DFT results

At the r²SCAN+rVV10 level, a lone Re ad-atom on Au(100) shows a shortest adatom–Au bond length at the saddle point of the hop with the lowest activation energy of 2.57 Å, a vertical distance above the clean surface's outermost atom at the saddle of the minimum-barrier hop of 1.98 Å, a Bader charge at the saddle point of the lowest-barrier hop of 0.51 e and a magnitude of the Hirshfeld atomic spin population N↑ − N↓ of the adatom at the easiest hop's saddle point of 4.47 μ_B.